Compound; Space group; Method; Cell volume per atom [A^3/atom]
strontium gallium silicide SrGaSi; Pmmm; r2SCAN+SOC; 23.9